When Os on Si's site in 4H-SiC (P63mc) (4H polytype, charge +2, spin 1, on the quasi-cubic site of Si, about C3v symmetry, nucleus: C with 4 Si at 1.88 to 1.89 Å, 4.8 Å from the atom with the most spin, mean of 3 alike) is calculated with PBEsol on HSE06 geometries, the isotropic ¹³C hyperfine coupling a is 1.47 MHz, the axial ¹³C hyperfine coupling b (A∥ = a + 2b) is 0.69 MHz and the net spin on the atom (in its Voronoi cell) is 0.011 electrons.